Computed values

According to LAK on r2SCAN geometries, a Zn atom (bonded to 5 O; to 4 O without the defect; 2.63 Å from the defect) at interstitial H (charge -1; as a hydroxyl; nearest metals Zn at 2.3 Å, Ga at 2.5 Å, Ga at 2.5 Å, Zn at 2.6 Å and Zn at 2.8 Å) in non-crystalline In–Ga–Zn oxide with [In]:[Ga]:[Zn] = 2:1:2 (remark: such values missed their lab check; a learned potential made the glass; metals trap two of the electrons, and in HSE06 such forms are almost never as stable as charge +1) has a ⁶⁷Zn quadrupole coupling C_Q (eQV_zz/h) of 14.7 MHz.
According to r2SCAN meta-GGA, a Zn atom (bonded to 4 O; 3.90 Å from the defect) at an O vacancy holding one H (charge -1; as H on metal; the missing O was bonded to 1 Ga and 2 Zn; nearest metals Zn at 1.8 Å, Zn at 2.5 Å, Ga at 2.7 Å, Zn at 3.4 Å and Ga at 3.8 Å) in low-density a-InGaZnO4 model with ρ = 5.53 g·cm⁻³ (remark: such values missed their lab check; a learned potential made the glass; metals trap two of the electrons, and in HSE06 such forms are almost never as stable as charge +1) has a ⁶⁷Zn quadrupole coupling C_Q (eQV_zz/h) of -18.3 MHz and an asymmetry parameter η of the electric field gradient tensor of 0.69.
At the LAK on r2SCAN geometries level, a Zn atom (bonded to 4 O; 3.69 Å from the defect) at an O vacancy holding two H (charge +2; as one H on metal and a hydroxyl; the missing O was bonded to 1 Ga and 2 Zn; nearest metals Ga at 1.8 Å, Zn at 1.9 Å, Zn at 2.9 Å, Ga at 3.3 Å and Zn at 3.4 Å) in non-crystalline In–Ga–Zn oxide with [In]:[Ga]:[Zn] = 1:1:4 (remark: such values missed their lab check; a learned potential made the glass; the sign means little, as η is near 1) shows a ⁶⁷Zn quadrupole coupling C_Q (eQV_zz/h) of 17.9 MHz.
According to LAK on r2SCAN geometries, a Zn atom (bonded to 4 O at 1.91 to 2.01 Å) (the higher in coupling of 2 such) in amorphous In-Zn oxide (In:Zn = 1:5) (defect-free, quenched sample 2) (remark: such values missed their lab check; a learned potential made the glass) has a ⁶⁷Zn quadrupole coupling C_Q (eQV_zz/h) of 15.5 MHz.
According to LAK on r2SCAN geometries, a Zn atom (bonded to 5 O at 1.90 to 2.49 Å) in non-crystalline In–Ga–Zn oxide with [In]:[Ga]:[Zn] = 1:2:1 (pristine structure from quench run 1) (remark: such values missed their lab check; a learned potential made the glass) has a ⁶⁷Zn quadrupole coupling C_Q (eQV_zz/h) of -28.4 MHz.
According to HSE06 on r2SCAN geometries, a Zn atom (bonded to 4 O; to 5 O without the defect; 2.50 Å from the defect) at an O vacancy (charge +2; the missing O was bonded to 2 Ga and 1 Zn; nearest metals Zn at 1.9 Å, Ga at 2.2 Å, Zn at 2.5 Å, Zn at 2.6 Å and Ga at 2.9 Å) in non-crystalline In–Ga–Zn oxide with [In]:[Ga]:[Zn] = 1:1:2 (remark: such values missed their lab check; a learned potential made the glass; includes a lasting rearrangement of the glass) has a ⁶⁷Zn quadrupole coupling C_Q (eQV_zz/h) of 35.7 MHz.
At the HSE06 on r2SCAN geometries level, a Zn atom (bonded to 4 O at 1.92 to 2.18 Å) in In-Zn-O in the amorphous phase (In:Zn at. ratio 1:3) (pristine structure from quench run 3) (remark: such values missed their lab check; a learned potential made the glass) shows a ⁶⁷Zn quadrupole coupling C_Q (eQV_zz/h) of 29.8 MHz.
At the r2SCAN meta-GGA level, a Zn atom (bonded to 4 O; to 5 O without the defect; 2.63 Å from the defect) at an O vacancy (charge +2; the missing O was bonded to 1 In, 1 Ga and 2 Zn; nearest metals Zn at 2.6 Å, Zn at 2.9 Å, Ga at 3.1 Å, In at 3.1 Å and In at 3.4 Å) in non-crystalline In–Ga–Zn oxide with [In]:[Ga]:[Zn] = 3:1:2 (remark: such values missed their lab check; a learned potential made the glass; includes a lasting rearrangement of the glass) shows a ⁶⁷Zn quadrupole coupling C_Q (eQV_zz/h) of 15.1 MHz and an asymmetry parameter η of the electric field gradient tensor of 0.76.